DFT results

Q: What does DFT-r2SCAN give for Fe2 H2 Mn1 Mo3 N1 [Fd-3m]?
A: The magnetic moment is 0.24 μB/atom.

Q: What does DFT-r2SCAN give for Cr1 Ge3 [P6/mmm]?
A: The volume is 19.6 Å³/atom.

Task: estimate the DFT-r2SCAN result for B1 N5 Sc4 [Pca2_1].
Answer: magnetic moment 0.00 μB/atom

Task: estimate the r²SCAN+rVV10 result for Ge1 S3 Se1 [I-42m].
Answer: volume 27.2 Å³/atom

Q: What does DFT-r2SCAN give for Ga4 N5 Y1 [Pmn2_1]?
A: The density is 6.01 g/cm³, the energy above competing phases is 37 meV/atom and the cohesive energy is 4.82 eV/atom.

Experimentally, Te1 Zn1 (F-43m) has a band gap of 2.3 eV (bulk). Experimentally, Te1 Zn1 (cubic, F-43m) has a band gap of 2.25 eV (300 K).
Task: estimate the DFT-HSE06 result for Te1 Zn1 [Im-3].
Answer: computed least direct gap 2.10 eV and computed band gap with spin-orbit coupling 1.91 eV

Task: estimate the DFT-HSE06 result for F2 Li2 O4 P1 V1 [Pnma].
Answer: volume 10.5 Å³/atom

Experimentally, Cu1 Fe2 O4 (spinel, Fd-3m) has a saturation moment per atom of 0.186 μB (0 K).
Q: What does r²SCAN+U give for Cu1 Fe2 O4 [P4_122]?
A: The magnetic moment is 0.14 μB/atom.

Task: estimate the DFT-r2SCAN result for Al2 Be1 N4 Si1 [Pc].
Answer: formation energy -1.50 eV/atom

Q: What does DFT-r2SCAN give for Fe3 In1 Rh4 [P4/mmm]?
A: The shear modulus is 70 GPa and the Young's modulus is 188 GPa.

Q: What does G₀W₀@r²SCAN+U with spin-orbit coupling give for Cu2ZnMnIn2O6 [Pm] (start: r²SCAN+U)?
A: The band gap by G0W0 from r2SCAN+U with spin-orbit coupling is 1.46 eV and the splitting of the conduction edge between the spins by G0W0 from r2SCAN+U with spin-orbit coupling is 0.00 eV.

Q: What does r²SCAN+rVV10 give for FeBSe3 [P-1]?
A: The volume is 24.8 Å³/atom.

Q: What does DFT-r2SCAN give for Ba3 Mo1 S6 [Pbcn]?
A: The computed least direct gap is 0.96 eV.

Task: estimate the LDA, by the generalised Bloch theorem result for MnPdGe [Pnma].
Answer: period of the spin spiral, by the generalised Bloch theorem 23 Å

Task: estimate the r²SCAN+U result for Bi1 Co1 O3 [Cc].
Answer: shear modulus 46 GPa and Young's modulus 120 GPa

Task: estimate the DFT-r2SCAN result for double perovskite Ba2CaIrO6.
Answer: formation energy -2.39 eV/atom